DFT results

crystal & system & theory & remark & result \\
\hline
Si–N bond scission by aqueous HF/H₃PO₄ in the SiN_x model cluster Si(NH₂)(OH)₂-NHSiH₃ & 3 additional explicit water molecules, 1 M preassociated etchant, associative pathway & ωB97M-V/SMD//B3LYP-D4 & this method missed its lab check; the change with temperature is unreliable; probably overstates the barrier, as another protonated group would leave first; ωB97M-V's Si-N barriers are far below those from measured etch rates & ΔG‡ at 80 °C (maximum rise in G from the reactants or any prior minimum) 54.7 kJ mol⁻¹; base-10 logarithm of the per-bond Eyring rate in s⁻¹ at 80 °C and a pre-associated etchant concentration of 1 mol L⁻¹ 4.8; ΔG‡ at 160 °C (maximum rise in G from the reactants or any prior minimum) 53.3 kJ mol⁻¹; base-10 logarithm of the per-bond Eyring rate in s⁻¹ at 160 °C and a pre-associated etchant concentration of 1 mol L⁻¹ 6.5 \\
Si-N bond breaking by acid hydrolysis (H₃O⁺ in water, Si3N4 cluster model SiF₃-N(SiH₃)₂) & 2 extra explicit H2O, [etchant] = 1 M, associative pathway & ωB97M-V/SMD//B3LYP-D4 & this method missed its lab check; the change with temperature is unreliable; ωB97M-V's Si-N barriers are far below those from measured etch rates & ΔG‡ at 80 °C (maximum rise in G from the reactants or any prior minimum) 85.3 kJ mol⁻¹; log10(k_Eyring/s⁻¹) per bond at 80 °C with 1 mol/L etchant 0.3; ΔG‡ at 160 °C (maximum rise in G from the reactants or any prior minimum) 101.4 kJ mol⁻¹; log10(k_Eyring/s⁻¹) per bond at 160 °C with 1 mol/L etchant 0.7 \\
HF₂⁻-mediated Al–N bond scission in the AlN model cluster Al(OH)F(H₂O)-NHAl(OH)₂(H₂O) in water & explicit solvation by 3 further H2O, 1 mol dm⁻³ etchant, mechanism in which the metal first coordinates the new ligand & ωB97M-V/SMD//B3LYP-D4 & this method missed its lab check; the change with temperature is unreliable; rough, as its top isn't a saddle; the metal has fewer neighbors than in many solids, so may react far more easily than its film; the metal may hold too few waters; ωB97M-V's barriers on metals are below measured ones; forms with a further bridge, which can be much lower, were left out & ΔG‡ at 80 °C (maximum rise in G from the reactants or any prior minimum) 43.7 kJ mol⁻¹; log10(k_Eyring/s⁻¹) per bond at 80 °C with 1 mol/L etchant 6.4 \\
the aqueous oxidation of the Ge-Si bond of GeH(SiH3)2-SiH3 (a cluster model of SiGe) by H2O2 with HCl & 3 further explicit waters, etchant at 1 mol/L, its parts already together, one-step oxidation & ωB97M-V/SMD//B3LYP-D4 & this method missed its lab check; the change with temperature is unreliable; ωB97M-V's barriers for Ge and SiGe are far above those from measured etch rates & ΔG‡ at 80 °C (maximum rise in G from the reactants or any prior minimum) 149.6 kJ mol⁻¹; base-10 logarithm of the per-bond Eyring rate in s⁻¹ at 80 °C and a pre-associated etchant concentration of 1 mol L⁻¹ -9.3 \\
Hf-O bond breaking by H₂O₂(aq), without O-O scission, in HfO₂ modeled as a Hf(OH)₂F-OHf(OH)₃ cluster & explicit solvation by 3 further H2O, 1 mol dm⁻³ etchant, mechanism in which the metal first coordinates the new ligand & ωB97M-V/SMD//B3LYP-D4 & this method missed its lab check; the change with temperature is unreliable; the metal has fewer neighbors than in many solids, so may react far more easily than its film; the metal may hold too few waters; ωB97M-V's barriers on metals are below measured ones; forms with a further bridge, which can be much lower, were left out & ΔG‡ at 80 °C (maximum rise in G from the reactants or any prior minimum) 65.2 kJ mol⁻¹; log10(k_Eyring/s⁻¹) per bond at 80 °C with 1 mol/L etchant 3.2 \\
aqueous Si-Si bond cleavage of SiH₂-Si by water with NH₃ assisting, ten-atom silicon cage capped with H, edge site, as on the (100) face (cluster model) & with 3 extra water molecules treated explicitly, 1 mol L⁻¹ etchant, direct pathway involving no adduct & ωB97M-V/SMD//B3LYP-D4 & this method missed its lab check; the change with temperature is unreliable & ΔG‡ at 80 °C (maximum rise in G from the reactants or any prior minimum) 84.2 kJ mol⁻¹; log10(k_Eyring/s⁻¹) per bond at 80 °C with 1 mol/L etchant 0.4 \\
Ti-O bond breaking by acid hydrolysis (H₃O⁺, aqueous) in the Ti(OH)₃-OTi(OH)₃ cluster model of TiO₂ & with 6 extra water molecules treated explicitly, 1 mol L⁻¹ etchant, via hydrolysis & ωB97M-V/SMD//B3LYP-D4 & this method missed its lab check; the change with temperature is unreliable; the metal has fewer neighbors than in many solids, so may react far more easily than its film; the metal may hold too few waters; ωB97M-V's barriers on metals are below measured ones; forms with a further bridge, which can be much lower, were left out & ΔG‡ at 80 °C (maximum rise in G from the reactants or any prior minimum) 52.4 kJ mol⁻¹; log10(k_Eyring/s⁻¹) per bond at 80 °C with 1 mol/L etchant 5.1; ΔG‡ at 160 °C (maximum rise in G from the reactants or any prior minimum) 53.0 kJ mol⁻¹; log10(k_Eyring/s⁻¹) per bond at 160 °C with 1 mol/L etchant 6.6 \\
reaction Si(OH)₃-SiH₂SiH₃ + HF (Si-Si cleavage, aqueous, Si cluster model) & 3 extra explicit H2O, [etchant] = 1 M, associative pathway & ωB97M-V/SMD//B3LYP-D4 & this method missed its lab check; the change with temperature is unreliable & ΔG‡ at 80 °C (maximum rise in G from the reactants or any prior minimum) 75.1 kJ mol⁻¹; log10(k_Eyring/s⁻¹) per bond at 80 °C with 1 mol/L etchant 1.8 \\
the aqueous oxidation of the Si-H bond of SiH(GeH3)2-H (a cluster model of SiGe) by H2SO5 & 3 further explicit waters, etchant at 1 mol/L, its parts already together, one-step oxidation & ωB97M-V/SMD//B3LYP-D4 & this method missed its lab check; the change with temperature is unreliable; B3LYP-D4 and ωB97M-V disagree, so the saddle may be misplaced; probably too high, as this functional overestimates saddles with a long O-O bond & ΔG‡ at 80 °C (maximum rise in G from the reactants or any prior minimum) 148.5 kJ mol⁻¹; base-10 logarithm of the per-bond Eyring rate in s⁻¹ at 80 °C and a pre-associated etchant concentration of 1 mol L⁻¹ -9.1; ΔG‡ at 130 °C (maximum rise in G from the reactants or any prior minimum) 156.8 kJ mol⁻¹; base-10 logarithm of the per-bond Eyring rate in s⁻¹ at 130 °C and a pre-associated etchant concentration of 1 mol L⁻¹ -7.4 \\
aqueous SiH(SiH₃)(OH)-H + H2O reaction (Si-H cleavage, Si cluster model) & +3 explicit H2O, pure H2O, associative & ωB97M-V/SMD//B3LYP-D4 & this method missed its lab check; the change with temperature is unreliable & ΔG‡ at 80 °C (maximum rise in G from the reactants or any prior minimum) 114.8 kJ mol⁻¹; log₁₀(k_TST/s⁻¹) per bond (pure H₂O, 80 °C) -4.1; ΔG‡ at 160 °C (maximum rise in G from the reactants or any prior minimum) 128.6 kJ mol⁻¹; log₁₀(k_TST/s⁻¹) per bond (pure H₂O, 160 °C) -2.6 \\
NH₂O⁻-induced Ge–Ge cleavage of Ge(GeH₃)₂(OH)-GeH₃ in water (cluster model for Ge) & 3 extra explicit H2O, [etchant] = 1 M, associative pathway & ωB97M-V/SMD//B3LYP-D4 & this method missed its lab check; the change with temperature is unreliable; ωB97M-V's barriers for Ge and SiGe are far above those from measured etch rates & ΔG‡ at 80 °C (maximum rise in G from the reactants or any prior minimum) 89.4 kJ mol⁻¹; log10(k_Eyring/s⁻¹) per bond at 80 °C with 1 mol/L etchant -0.4 \\
reaction in water in which H₂O₂, acting with the F⁻ anion, oxidizes the Ge–Si bond of GeH(OH)₂-SiH₃ (a molecular model of SiGe) & 3 extra explicit H2O, preassociated etchant at 1 mol/L, multistep oxidation & ωB97M-V/SMD//B3LYP-D4 & this method missed its lab check; the change with temperature is unreliable; ωB97M-V's barriers for Ge and SiGe are far above those from measured etch rates & ΔG‡ at 80 °C (maximum rise in G from the reactants or any prior minimum) 75.9 kJ mol⁻¹; base-10 logarithm of the per-bond Eyring rate in s⁻¹ at 80 °C and a pre-associated etchant concentration of 1 mol L⁻¹ 1.6 \\
hydrolytic cleavage of the gallium–arsenic bond of the GaAs model compound Ga(OH)₂(H₂O)-AsH₂ by H2O in an aqueous medium & model with 3 extra explicit waters, bond hydrolysis in pure water & ωB97M-V/SMD//B3LYP-D4 & this method missed its lab check; the change with temperature is unreliable; the metal has fewer neighbors than in many solids, so may react far more easily than its film; the metal may hold too few waters; ωB97M-V's barriers on metals are below measured ones & ΔG‡ at 80 °C (maximum rise in G from the reactants or any prior minimum) 87.5 kJ mol⁻¹; log₁₀(k_TST/s⁻¹) per bond (pure H₂O, 80 °C) -0.1; log₁₀(k_TST/s⁻¹) per bond (pure H₂O, 160 °C) 0.6 \\